Calculated properties

La$_{5}$Gd$_{3}$O$_{12}$(010) in P1, triclinic, top layer LaO$_{2}$, then La$_{2}$O$_{2}$, from the bulk band edges / HSE06 / electron affinity: 0.12 eV
cubic RbNiF3 in Pm-3m, (100) surface, ending in NiF2 over RbF, from the bulk band edges / HSE06 / electron affinity: 2.21 eV
tetragonal spinel cupric chromite(110), top layer Cu, then 2 O, from the bulk band edges / r2SCAN / electron affinity: 4.45 eV
stannite Ag2CdGeSe4 in I-42m, (103) surface, ending in Se over Ge, from the bulk band edges / r2SCAN+rVV10 / electron affinity: 5.22 eV
TiSn9O20 in C2/m, (10-1) surface, ending in 5 O over TiSn9O10, from the bulk band edges / HSE06 / electron affinity: 5.60 eV
Y$_{4}$GeO$_{8}$(100) in Pnma, orthorhombic, top layer 2 O, then Y and Ge, from the bulk band edges / r2SCAN / electron affinity: 1.96 eV
Sr(H2PO2)2 in C2/c, (110) surface, ending in H over half a plane of O and P, from the bulk band edges / HSE06 / electron affinity: 0.70 eV
NaInI$_{4}$ (sodium tetraiodoindate) in P2$_{1}$/c, monoclinic, (010)-oriented surface, top layer 2 I (out of 3 I), then I, In, I (out of 3 I) and 2 Na, from the bulk band edges / HSE06 / electron affinity: 3.85 eV
SrSi$_{2}$O$_{5}$(112) in Cmce, orthorhombic, top layer half a layer of O, then SiO$_{2}$, from the bulk band edges / r2SCAN / electron affinity: 1.41 eV
SrTi4O8 in C2/m, (001) surface, ending in half a plane of Sr over 4 O, from the bulk band edges / r2SCAN+U (remark: The ionisation energy lies outside the usual range, so it may be wrong) / electron affinity: 0.68 eV
HIO3 in P212121, (101) surface, ending in O over O, from the bulk band edges / r2SCAN+rVV10 / electron affinity: 3.99 eV
alpha-aluminum(III) oxide(10$\bar{1}$1), top layer O, then Al, O and Al, from the bulk band edges / HSE06 / electron affinity: 1.27 eV; vs lab value: Al2O3 (phase not stated): electron affinity 1.92 eV
wurtzite-stannite Cu$_{2}$MnSiSe$_{4}$(010), top layer 2 Se, then 2 Cu, from the bulk band edges / r2SCAN / electron affinity: 3.78 eV
Sn$_{5}$O$_{2}$(PO$_{4}$)$_{2}$(001) in P$\bar{1}$, triclinic, top layer O, then O and P, from the bulk band edges / HSE06 / electron affinity: 2.57 eV
ordered Mg$_{0.25}$Zn$_{0.75}$Te(110) in I$\bar{4}$2m, tetragonal, top layer MgZnTe$_{2}$, then Te, from the bulk band edges / r2SCAN+rVV10 / electron affinity: 3.48 eV
BaCa$_{6}$O(PO$_{4}$)$_{4}$(01$\bar{1}$2) in R$\bar{3}$m, rhombohedral, top layer 2 O, then Ca, from the bulk band edges / r2SCAN / electron affinity: 0.16 eV